| formula | symmetry | case | theory | remark | formation energy [eV] |
|---|---|---|---|---|---|
| Ge3Si3N8 | P-6 | neutral Si vacancy, 28-atom cell, from the pure elements | PBEsol | - | 11.84 |
| Sn2S3Te | P3m1 | point defect Te_Sn^{×} (next to 6 S), 24-atom supercell, referenced to the pure elements | r2SCAN+D3(BJ) | - | 1.83 |
| Ag2In2AsBr | Pmn21 | point defect V_In^{×} (next to 2 Ag and 2 As), 24-atom supercell, referenced to the pure elements | PBE | doubtful: it includes the strain energy of another functional's geometry | 0.06 |
| AlIn3O6 | R3 | neutral H interstitial, 40-atom cell, from the pure elements | rev-vdW-DF2 | doubtful: it includes the strain energy of another functional's geometry | 0.85 |
| ScGaAl2O6 | R3 | point defect V_O^{×} (site 2 of 2), 40-atom supercell, referenced to the pure elements | PBEsol | - | 6.41 |
| M'-YTaO4 | - | point defect V_O^{×} (3-fold site), 24-atom supercell, referenced to the pure elements | PBEsol | doubtful: it includes the strain energy of another functional's geometry | 6.86 |
| Ni3RuSi8 | Pm-3m | point defect V_Si^{×}, 24-atom supercell, referenced to the pure elements | LDA | doubtful: it includes the strain energy of another functional's geometry | 2.20 |
| Pb2SeTe | P-1 | point defect V_Pb^{×} (next to 2 Se and 4 Te), 24-atom supercell, referenced to the pure elements | optB88-vdW | doubtful: it includes the strain energy of another functional's geometry | 1.73 |